When the Nb_Hf defect in monoclinic hafnium oxide (net magnetization 0 μB (q = +1), 1 μB (q = 0)) is calculated with DD-r2SCAN (remark: the host also self-traps holes; such values missed their lab check), the photoluminescence linewidth at 0 K for recombination of a valence-band hole with the defect in charge state 0 is 0.57 eV.